Calculated properties

ωB97M-V//ωB97X-D3(BJ) run on gaseous ZrCl3(dmp), name: trichloro(3-dimethylaminopropyl)zirconium finished: energy of the relaxed cation relative to the cation at the neutral geometry = -1.16 eV, energy change of the anion on relaxation from the neutral geometry = -0.44 eV
ωB97M-V//ωB97X-D3(BJ) run on gaseous SeCl3, name: selenium trichloride finished: energy of the relaxed cation relative to the cation at the neutral geometry = -1.54 eV, energy change of the anion on relaxation from the neutral geometry = -0.95 eV
ωB97M-V//ωB97X-D3(BJ) run on gaseous Hf(iPr)(OMe)3, name: isopropyltrimethoxohafnium finished: energy of the relaxed cation relative to the cation at the neutral geometry = -0.83 eV
ωB97M-V//ωB97X-D3(BJ) run on gaseous TaHF3, name: trifluorohydridotantalum finished: energy of the relaxed cation relative to the cation at the neutral geometry = -0.88 eV, energy change of the anion on relaxation from the neutral geometry = -0.74 eV
ωB97M-V//ωB97X-D3(BJ) run on gaseous Mo(OAc)3, name: tris(acetato)molybdenum finished: energy of the relaxed cation relative to the cation at the neutral geometry = -0.86 eV
ωB97M-V//ωB97X-D3(BJ) run on gaseous Hmmp, name: 1-methoxy-2-methyl-2-propanol finished: energy of the relaxed cation relative to the cation at the neutral geometry = -1.22 eV
ωB97M-V//ωB97X-D3(BJ) run on gaseous Ta(NtBu)H3, name: (tert-butylimido)trihydridotantalum finished: cation energy change on optimisation from the neutral molecule's geometry (cation isomerises) = -1.66 eV, energy change of the anion on relaxation from the neutral geometry = -0.21 eV
ωB97M-V//ωB97X-D3(BJ) run on gaseous SiClBrI, name: bromochloroiodosilyl radical finished: energy of the relaxed cation relative to the cation at the neutral geometry = -1.08 eV, energy change of the anion on relaxation from the neutral geometry = -0.97 eV
ωB97M-V//ωB97X-D3(BJ) run on gaseous AlBr, name: aluminium monobromide finished: energy of the relaxed cation relative to the cation at the neutral geometry = -0.08 eV, energy change of the anion on relaxation from the neutral geometry = -0.11 eV
ωB97M-V//ωB97X-D3(BJ) run on gaseous MoCl3(PMe3), name: trichloro(trimethylphosphine)molybdenum (remark: a ground state's spin is unsure) finished: energy of the relaxed cation relative to the cation at the neutral geometry = -0.57 eV, energy change of the anion on relaxation from the neutral geometry = -1.05 eV
ωB97M-V//ωB97X-D3(BJ) run on gaseous Ta(NtBu)(NEtMe)3, name: (tert-butylimido)tris(ethylmethylamido)tantalum (TBTEMT) finished: energy of the relaxed cation relative to the cation at the neutral geometry = -0.52 eV
ωB97M-V//ωB97X-D3(BJ) run on gaseous PtCl(CO)2, name: dicarbonylchloroplatinum finished: energy of the relaxed cation relative to the cation at the neutral geometry = -0.37 eV, energy change of the anion on relaxation from the neutral geometry = -0.79 eV
ωB97M-V//ωB97X-D3(BJ) run on gaseous SnMe2Br, name: bromodimethyltin finished: energy of the relaxed cation relative to the cation at the neutral geometry = -0.97 eV, energy change of the anion on relaxation from the neutral geometry = -0.68 eV
ωB97M-V//ωB97X-D3(BJ) run on gaseous Co(acac), name: (acetylacetonato)cobalt finished: energy of the relaxed cation relative to the cation at the neutral geometry = -0.18 eV, energy change of the anion on relaxation from the neutral geometry = -0.19 eV
ωB97M-V//ωB97X-D3(BJ) run on gaseous Fe(C2H4)(CO)3, name: tricarbonyl(ethylene)iron (remark: a ground state's spin is unsure) finished: energy of the relaxed cation relative to the cation at the neutral geometry = -0.78 eV
ωB97M-V//ωB97X-D3(BJ) run on gaseous Si(OSiH3), name: (siloxo)silicon finished: energy of the relaxed cation relative to the cation at the neutral geometry = -0.48 eV, energy change of the anion on relaxation from the neutral geometry = -0.19 eV
ωB97M-V//ωB97X-D3(BJ) run on gaseous SbF4, name: antimony tetrafluoride finished: energy of the relaxed cation relative to the cation at the neutral geometry = -1.54 eV, energy change of the anion on relaxation from the neutral geometry = -0.97 eV
ωB97M-V//ωB97X-D3(BJ) run on gaseous SnCl4(OH2), name: aquatetrachlorotin finished: energy of the relaxed cation relative to the cation at the neutral geometry = -1.09 eV, energy change of the anion on relaxation from the neutral geometry (anion consists of weakly bound fragments) = -1.36 eV
ωB97M-V//ωB97X-D3(BJ) run on gaseous NiF(OH), name: fluoro(hydroxo)nickel finished: energy of the relaxed cation relative to the cation at the neutral geometry = -0.13 eV, energy change of the anion on relaxation from the neutral geometry = -0.21 eV
ωB97M-V//ωB97X-D3(BJ) run on gaseous Ga(vinyl)2, name: divinylgallium finished: energy of the relaxed cation relative to the cation at the neutral geometry = -1.20 eV, energy change of the anion on relaxation from the neutral geometry = -0.49 eV
ωB97M-V//ωB97X-D3(BJ) run on gaseous SiCl3(NH3), name: amminetrichlorosilicon finished: energy of the relaxed cation relative to the cation at the neutral geometry = -2.65 eV, energy change of the anion on relaxation from the neutral geometry (anion consists of weakly bound fragments) = -1.59 eV
ωB97M-V//ωB97X-D3(BJ) run on gaseous HfEtCl3, name: trichloro(ethyl)hafnium finished: energy of the relaxed cation relative to the cation at the neutral geometry = -0.83 eV, energy change of the anion on relaxation from the neutral geometry = -0.61 eV
ωB97M-V//ωB97X-D3(BJ) run on gaseous HCN, name: hydrogen cyanide finished: energy of the relaxed cation relative to the cation at the neutral geometry = -0.20 eV
ωB97M-V//ωB97X-D3(BJ) run on gaseous WF3Cl2, name: dichlorotrifluorotungsten finished: energy of the relaxed cation relative to the cation at the neutral geometry = -0.52 eV, energy change of the anion on relaxation from the neutral geometry = -0.77 eV
ωB97M-V//ωB97X-D3(BJ) run on gaseous W(NtBu)2(NMe2)2, name: bis(tert-butylimido)bis(dimethylamido)tungsten (BTBMW) finished: energy of the relaxed cation relative to the cation at the neutral geometry = -0.10 eV
ωB97M-V//ωB97X-D3(BJ) run on gaseous PtOBr, name: bromooxoplatinum (remark: a ground state's spin is unsure; spin-contaminated) finished: energy of the relaxed cation relative to the cation at the neutral geometry = -0.11 eV, energy change of the anion on relaxation from the neutral geometry = -0.63 eV
ωB97M-V//ωB97X-D3(BJ) run on gaseous RhCp(C2H4)(CO), name: carbonyl(cyclopentadienyl)(ethylene)rhodium finished: energy of the relaxed cation relative to the cation at the neutral geometry = -0.48 eV
ωB97M-V//ωB97X-D3(BJ) run on gaseous Nb(OH), name: hydroxoniobium finished: energy of the relaxed cation relative to the cation at the neutral geometry = -0.27 eV, energy change of the anion on relaxation from the neutral geometry = -0.03 eV
ωB97M-V//ωB97X-D3(BJ) run on gaseous SiF(OMe)3, name: fluorotrimethoxysilane finished: energy of the relaxed cation relative to the cation at the neutral geometry = -0.83 eV
ωB97M-V//ωB97X-D3(BJ) run on gaseous ZnCl(OEt), name: chloro(ethoxo)zinc finished: energy of the relaxed cation relative to the cation at the neutral geometry = -0.29 eV
ωB97M-V//ωB97X-D3(BJ) run on gaseous Al(OEt), name: ethoxoaluminium finished: energy of the relaxed cation relative to the cation at the neutral geometry = -0.15 eV
ωB97M-V//ωB97X-D3(BJ) run on gaseous AlCl(OEt), name: chloro(ethoxo)aluminium finished: energy of the relaxed cation relative to the cation at the neutral geometry = -1.34 eV, energy change of the anion on relaxation from the neutral geometry = -0.52 eV